## orthorhombic NbB$_4$ (Immm)
MS-PBEl results
heat of formation: -0.08 eV/atom

## trigonal Ga$_3$AlN$_2$As$_2$ (P3m1)
optB88-vdW results
heat of formation: -0.28 eV/atom

## monoclinic Y$_6$AlGaSe$_4$ (C2/m)
PET-MAD-S 1.6 (machine-learned potential) results
B$_0$: 72 GPa

## TiCuAl2 (R3m)
revTPSS results
remark: doubtful
mean magnitude of the group velocity on the Fermi surface: 3.794 10⁵ m/s